DFT results

According to scalar-relativistic r²SCAN, a neutral Mn atom interacting with a neutral Pt atom in vacuum (spin treatment: unrestricted, state: lowest found) has a twice the total spin projection (2S_z) at 0.3 Å of 1, a twice the total spin projection (2S_z) at 0.35 Å of 1, a twice the total spin projection (2S_z) at 0.4 Å of 3, a twice the total spin projection (2S_z) at 0.45 Å of 3, a twice the total spin projection (2S_z) at 0.5 Å of 3 and a twice the total spin projection (2S_z) at 0.6 Å of 3.